Simulation summary

PET-MAD (a learned potential) run on S-doped Σ13(510) boundary of copper (S in interstice 1, large-volume Cu site vacant) finished: segregation energy per defect = -0.939 eV, excess volume = 0.783 Å
r2SCAN (VASP, relaxed) run on boron substituted for germanium on the film side of the interface between amorphous Ti₀.₅₀(Si,Ge)0.50 and the Si₀.₅Ge₀.₅ substrate (sample 3, site 3, surrounded by 5 Ti and 2 Ge) finished: segregation energy from the bulk = 0.127 eV, shift of the electron barrier = -0.0264 eV, volume added by the dopant = -0.650 Å³
PET-MAD (a learned potential) run on Si migration along the Si⁰–Si²⁺–O path at the Si(001)/SiO₂ interface under -7.0% strain (model A, entry 7, Si–Si = 2.40 Å, ∠Si–O–Si = 136°) finished: formation energy relative to the atom in crystalline Si = 4.06 eV, migration barrier = 0.373 eV
PET-MAD (a learned potential, unrelaxed) run on sulfur in place of silicon on the film side of the interface between amorphous Ti₀.₆₂(Si,Ge)0.38 and the underlying Si₀.₅Ge₀.₅ (site 7, surrounded by 7 Ti and 2 Si, sample 4) finished: segregation energy from the bulk = -1.69 eV
r2SCAN (VASP, on a learned potential's structure) run on Ge hopping along Si⁴⁺-N(for O)-Si⁴⁺ in amorphous SiO2, model G (across 21: Si-O-Si 130°) finished: formation energy relative to the atom in crystalline Si = 3.49 eV, migration barrier = 0 eV
PET-MAD (a learned potential) run on Ga hopping along Ge(for Si³⁺)-O-Si⁴⁺ at a Si(111)/SiO2 interface, model A (across 40: Si-O-Si 159°) finished: energy change in the hop = 1.10 eV, migration barrier = 1.22 eV
the mean of r2SCAN and BEEF-vdW run on oxygen on Ag(111) finished: O adsorption energy at 1/4 ML = -0.35 eV, O adsorption energy from 1/4 to 1/2 ML = 0.601 eV, O adsorption energy from 1/2 to 1 ML = 1.60 eV, change in work function at 1/4 ML = 1.2 eV, upright O vibration at 1/4 ML = 373 cm⁻¹, energy of swapping the top two layers under oxygen = 0.00 eV/atom
r2SCAN (VASP, on a learned potential's structure) run on P migration along Si¹⁺–O–Sn (Sn on the Si⁴⁺ site) at the Si(110)/SiO₂ interface (model A, crossing 34, ∠Si–O–Si = 164°) under +0.7% strain finished: formation energy relative to the atom in crystalline Si = 2.71 eV, energy change in the hop = -0.615 eV
the mean of r2SCAN and BEEF-vdW run on oxygen on Re(0001), after 1000 L of O2 at 250 K (remark: a saddle wasn't confirmed) finished: adsorption energy of the last O atoms = -2.85 eV, mean O adsorption energy = -3.30 eV
LDA (SIESTA, on a learned potential's structure, single-ζ) run on Σ17(410) grain boundary in Mo, second form, with C in hole 1 and S for its roomy atom and S for its tight atom finished: specific resistance = 1.172 fΩ m²
PET-MAD (a learned potential) run on O–Si⁴⁺–O hop of C around site 63 (∠Si–O–Si = 127° and 147°) in a-SiO₂ with one V_O at strain ε = -7.0% finished: energy change in the hop = -0.680 eV, migration barrier = 1.34 eV
the mean of r2SCAN and BEEF-vdW run on O/Mo(110) (3 L O₂ at 350 K) finished: adsorption energy of the last O atoms = -3.96 eV, mean O adsorption energy = -4.19 eV
PET-MAD (a learned potential) run on Na migrating along Al-O-Si⁴⁺ (Al substituting for Si⁴⁺) in amorphous SiO₂ (model B, across 2, Si-O-Si bond angle 117°) finished: formation energy relative to the atom in crystalline Si = -5.86 eV, energy change in the hop = 0.187 eV
HSE06 + spin-orbit coupling run on In substituting for Ge in the amorphous Ti₀.₅₀(Si,Ge)0.50 contact film on Si₀.₅Ge₀.₅ (site 17 with 5 Ti, 1 Ge and 3 Si neighbors, wide sample 3) finished: segregation energy from the bulk = -0.043 eV, shift of the electron barrier = 0.0165 eV
r2SCAN (VASP, relaxed, k points: 6) run on Al for Ge in plane 5 (site 3, with 1 Ge and 3 Si as neighbours) at a contact of amorphous Ti0.33(Si,Ge)0.67 on Si0.5Ge0.5, sample 4 finished: segregation energy from the bulk = -0.253 eV, shift of the electron barrier = 0.866 eV, volume added by the dopant = 1.86 Å³
r2SCAN meta-GGA run on Rh Σ19(331) GB with F_Rh at the loose site finished: segregation energy per defect = -2.41 eV, boundary energy = -1.19 J/m², excess volume = 0.903 Å, specific resistance = 0.5966 fΩ m²
OrbMol (a learned potential, on PBE0 structures) run on the insertion of SiHF into H3Ge-NH2 finished: binding energy of the complex = 96.42 kJ/mol, insertion barrier = -42.77 kJ/mol, reaction energy = -260.10 kJ/mol
r2SCAN (our DFT code, on a learned potential's structure, mesh ang: 32) run on a Σ3(111) grain boundary in Mo with O in hole 1 and S in hole 3 and its roomy atom taken out and S for its tight atom finished: segregation energy per defect = -1.96 eV, boundary energy = -2.32 J/m²
r2SCAN (our DFT code, on a learned potential's structure, mesh ang: 32) run on (202̄3) GB in Ru with C inserted in interstice 3 finished: segregation energy per defect = -0.648 eV
r2SCAN (CP2K, on a learned potential's structure) run on a (10-13) grain boundary in Ru, second form, with S in hole 1 and S for its roomy atom finished: specific resistance = 0.7683 fΩ m²
r2SCAN (VASP, relaxed) run on sulfur impurity occupying silicon site 1 in plane 2, surrounded by 4 Si, at an amorphous Ti₀.₃₃Si₀.₆₇ contact on silicon (sample 1) finished: segregation energy from the bulk = -1.36 eV, shift of the electron barrier = -0.403 eV, volume added by the dopant = 1.37 Å³
r2SCAN (our DFT code, four layers) run on oxygen on Pt(111) at +2% strain finished: O adsorption energy at 1/4 ML = -1.44 eV, O adsorption energy from 1/4 to 1/2 ML = -0.972 eV, O adsorption energy from 1/2 to 1 ML = 0.146 eV, upright O vibration at 1/4 ML = 440 cm⁻¹
PET-MAD (a learned potential, grain ang: 18, relaxed ang: 12) run on Σ5(310) grain boundary in Cu with S at interstitial site 1 and O at interstitial site 3 finished: segregation energy per defect = -1.10 eV, boundary energy = -0.804 J/m², excess volume = 1.37 Å
the mean of r2SCAN and BEEF-vdW run on oxygen chemisorbed on a one-atom-thick iridium overlayer on silver on the (111) face of palladium finished: O adsorption energy at 1/4 ML = -2.48 eV, O adsorption energy from 1/4 to 1/2 ML = -1.81 eV, O adsorption energy from 1/2 to 1 ML = -0.665 eV, change in work function at 1/4 ML = 0.02 eV, energy of swapping the top two layers under oxygen = 0.71 eV/atom